Computed values

V_O near the orthorhombic HfO2(100)/amorphous Al2O3 interface, 2.8 Å into the orthorhombic HfO2 from interface 2, at a site bonded to 4 Hf / HISS (remark: one site in one model; shallow levels aren't counted; a nearby site is lower; a lower state of another sort isn't counted) / stable charge with the Fermi level at the VBM of orthorhombic HfO2 2 e / stable charge with the Fermi level at the CBM of orthorhombic HfO2 -2 e
H interstitial near the o-HfO2(100)/a-SiO2 interface, 1.9 Å into the amorphous SiO2 from interface 1, bonded to 1 O at charge +1, bonded to 1 Si at charge -1 / DFT-HSE06 (remark: one site in one model; shallow levels aren't counted; its depth differs with its charge) / stable charge with the Fermi level at the VBM of orthorhombic HfO2 1 e / stable charge with the Fermi level at the CBM of orthorhombic HfO2 -1 e